According to DFT (r2SCAN), In2Au15Sr2 in R-3m has a formation energy of -0.33 eV per atom.